First-principles data

Si$_{3}$N$_{4}$ (amorphous, surface F: 4.3 nm⁻², surface NH: 4.3 nm⁻²), etch step H(g) → H (on the site's neighbour N), with the surface's Si-N parted (the first reaction of H• near the Si-N back bond of (*N)2SiF2; once the site has reacted with 1 HF), near the site: one N that starts bonded to Si at 1.72, Si at 1.74 and Si at 1.77 Å, 1.16 nm² cell by RPBE//r²SCAN+rVV10 (remark: r2SCAN+rVV10 missed its lab check on barriers; another bond may react more easily; its edge-sharing tetrahedra may be unusually reactive; one patch of a glass that a learned potential made; one site of one small amorphous model; semilocal DFT tends to lower or remove radicals' barriers; the surface is metastable, as it has a lower form) -> ΔE‡ relative to the adsorbed reactants 0.41 eV, ΔE‡ measured from the separated reactants 0.50 eV, reverse barrier height 0.75 eV, effective barrier (largest energy rise from an earlier to a later state along the pathway) 0.50 eV
H-saturated Si(100)-2×1 (two H per dimer, one on each Si), reaction Si-H* + SiMe3(NHSiMe3) → Si-NHSiMe3* + SiHMe3 (ligand's swap with surface hydrogen), periodic cell with a 1.18 nm² cross section by RPBE//r²SCAN+rVV10 (remark: not checked against measurements) -> barrier height ΔE‡ referenced to the adsorbed reactant state 2.90 eV, E(TS) − E(separated reactants) 3.28 eV, E$_{a}$,rev (from adsorbed products) 2.53 eV, overall E$_{a}$ (max. rise from any state to a later state, incl. desorption) 3.28 eV
Ge(100)-(2×1), with one SH and one H on each dimer, and every SH on the same side of the row, etch step (*Ge)2(*GeH)Ge(SH) + H2O(g) + H2O(g) → (*Ge)2Ge(OH)(SH) + *GeH2 + H2O(g) (H2O breaking the Ge-Ge dimer bond, with a second H2O as the proton's relay), at a site where one Ge atom starts bonded to S at 2.26, Ge at 2.45, Ge at 2.46, Ge at 2.50 Å, 1.28 nm² cell by RPBE//r²SCAN+rVV10 (remark: r2SCAN+rVV10 missed its lab check on barriers) -> intrinsic barrier from the adsorbed state 1.58 eV, energy of the TS referenced to the separated reactants 1.40 eV, E$_{a}$,rev (from the adsorbed products) 0.67 eV, overall activation barrier including product desorption (maximum energy increase from any state to a subsequent one) 1.58 eV
five-coordinate site of α-AlF$_{3}$(01$\bar{1}$2), ligand transfer F* + HCl → Cl* + HF, which hands Cl to a top Al atom (originally bonded to 5 F), lateral cell area of 1.92 nm² by HSE06-D3(BJ)//r²SCAN+rVV10 (remark: r2SCAN+rVV10 missed its lab check on barriers; no saddle was found; the ligand ends on another atom) -> intrinsic barrier from the adsorbed state 1.24 eV
2×1-reconstructed diamond(001) surface, otherwise fully H-terminated, reaction C2H2(g) → C2H2* (addition to dangling bonds; one C atom bonds to the bare site) at a bare C atom, neighbouring C site occupied by H, cell area 1.01 nm² by r²SCAN+rVV10 (remark: this method missed its lab check on barriers) -> forward reaction barrier from the adsorbed state 0.22 eV, apparent barrier referenced to separated reactants -0.01 eV, activation energy of the reverse reaction 1.49 eV
single-silanol-terminated (101) surface of α-cristobalite SiO$_{2}$ with a hydroxyl density of 4.9 nm⁻², etch step (*O)3Si(SH) + H2O(g) → (*O)2Si(OH)(SH) + *OH (H2O breaking the Si-O back bond), periodic slab with a lateral area of 1.63 nm² by HSE06-D3(BJ)//r²SCAN+rVV10 (remark: r2SCAN+rVV10 missed its lab check on barriers) -> ΔE‡ relative to the adsorbed reactants 2.02 eV
carbon-bridged OSG (SiCOH) with bridging CH$_{2}$:O = 1:3 (model Si$_{32}$C$_{16}$O$_{48}$H$_{32}$), reaction Si-C + CH3OH → Si-OCH3 + H-C of one molecule with one Si-C bond, reaction at the bond whose TS lies lowest of those examined by r²SCAN on r²SCAN+rVV10 geometries (remark: barely checked against measurements; the glass is a bond-switching model; probably about 0.2 eV too low, to judge by coupled cluster on molecules) -> barrier to reaction from the molecule's energetically most favourable state beside the bond 1.76 eV
WC(0001), W-terminated, no adsorbates, etch step CF4(g) → CF3 (on 3 W) + F (on 1 W) (CF4 breaking its C-F bond), lateral cell area of 0.88 nm² by RPBE//r²SCAN+rVV10 (remark: not checked against measurements) -> intrinsic barrier from the adsorbed state 1.41 eV, energy of the TS referenced to the separated reactants 1.57 eV, activation energy of the reverse reaction 1.87 eV, overall activation energy, taken as the largest climb from any state to a later one 1.57 eV
zinc blende ZnS(110), unpassivated, etch step SOCl2(g) → Cl (on 1 Zn) + SOCl (on 1 S) (SOCl2 breaking its S-Cl bond), lateral cell area of 1.22 nm² by ωB97M-V//r²SCAN+rVV10 (remark: not checked against measurements; the saddle may be that of another motion) -> intrinsic barrier from the adsorbed state 0.47 eV, energy of the TS referenced to the separated reactants -0.25 eV, activation energy of the reverse reaction 0.18 eV, overall activation energy, taken as the largest climb from any state to a later one 0.47 eV
otherwise H-terminated Ge(110), reaction I* + H* → HI(g) (recombinative desorption) at two bonded surface atoms (Ge-I and Sn-H), 1.36 nm² slab cell by HSE06-D3(BJ)//r²SCAN+rVV10 (remark: r2SCAN+rVV10 missed its lab check on barriers) -> E$_{a}$ 1.65 eV, activation energy of the reverse reaction starting from the adsorbed products 0.10 eV, effective energy barrier including the desorption step (largest climb from any state to any later state) 2.08 eV
ZnF2(110) with one added ZnF2 unit, ligand transfer F* + Hhfac → hfac* + HF, which hands hfac to the added Zn atom (originally bonded to 5 F), 1.65 nm² cell by r²SCAN+rVV10 (remark: this method missed its lab check on barriers) -> intrinsic barrier from the adsorbed state 0.68 eV, energy of the TS referenced to the separated reactants -0.84 eV, E$_{a}$,rev (from the adsorbed products) 0.51 eV
amorphous HfO$_{2}$ with 6.7 F/nm², ligand transfer F* + BBr3 → Br* + BFBr2, which hands Br to a top Hf atom (originally bonded to 5 F and 1 O), lateral cell area of 1.19 nm² by rev-vdW-DF2//r²SCAN+rVV10 (remark: r2SCAN+rVV10 missed its lab check on barriers; no saddle was found; one patch of a glass that a learned potential made; the surface is metastable, as it has a lower form) -> intrinsic barrier from the adsorbed state 0.64 eV